Computed values

Ge2Mo5Ni [I4/mcm, #140] (element: Ni) was studied in r²SCAN, with a core hole, where its mean EB(Ni 2p3/2) with the core hole included equals 852.77 eV and its site-to-site spread in Ni 2p3/2 binding energy (max − min) equals 0.00 eV.

Nb3ReOs2 [P-3m1] (no spin) was studied in r²SCAN, where its atomic volume equals 16.1 Å^3/atom.

Ni3Zn5 [Cmmm] was studied in r²SCAN, where its enthalpy of formation equals -0.20 eV atom⁻¹.

SbAsI6 [R3] was studied in r²SCAN+rVV10, where its net spin moment equals 0.00 Bohr magnetons per atom.